DFT results

Q: What does r²SCAN+rVV10 give for CdZn$_{2}$Se$_{3}$ [Cc]?
A: The bulk modulus B$_{0}$ is 63 GPa.

Task: estimate the r2SCAN result for Pd$_{4}$CuGaP [P4/mmm].
Answer: imaginary dielectric function ε$_{2}$ (interband only) at 0.5 eV 31, imaginary dielectric function ε$_{2}$ (interband only) at 0.75 eV 45, imaginary dielectric function ε$_{2}$ (interband only) at 1 eV 30, imaginary dielectric function ε$_{2}$ (interband only) at 1.25 eV 23, imaginary dielectric function ε$_{2}$ (interband only) at 1.5 eV 22 and imaginary dielectric function ε$_{2}$ (interband only) at 2 eV 19